Computed values

## Cs2PbSnCl6 [No. 83], ε_[110] = -3%, uniaxial
HSE06@PBE results
calculated bandgap energy: 1.90 eV

## Al4Ta3C6 [No. 166]
PBE+rVV10L results
calculated bandgap energy: 0.00 eV

## B2 AlNi, at the lattice parameters of AlCu
GGA-PBE results
calculated bandgap energy: 0.00 eV
experimental value: unstrained AlNi (CsCl structure, Pm-3m): band gap 0 eV (metallic, no gap)

## W4Se7Te [No. 8], biaxially strained by -1.2% in the (100) plane
PBE+D3(BJ) results
calculated bandgap energy: 0.84 eV

## zincblende AlN
DFT-LDA results
calculated bandgap energy: 3.21 eV
experimental value: band gap 5.34 eV (zincblende)

## WMoSSe3 [No. 156]
HSE results
calculated bandgap energy: 1.09 eV

## SnGe3Si2N8 [No. 44]
HSE06@PBE results
calculated bandgap energy: 3.45 eV

## MnCoNi4Al4 [P4mm], +1% biaxial strain in the (001) plane
DFT-LDA results
calculated bandgap energy: 0.00 eV

## GeSn7 [P-43m], +1.6% uniaxial strain along [110], other dimensions held
GGA-PBEsol results
calculated bandgap energy: 0.00 eV

## Ge3Hf3N8 [P-6]
HSE06@PBE results
calculated bandgap energy: 2.91 eV

## GeSiO4 [No. 82]
r²SCAN results
calculated bandgap energy: 5.30 eV

## PbGe3 [No. 156], at the lattice parameters of SnGe3
GGA-PBEsol results
calculated bandgap energy: 0.00 eV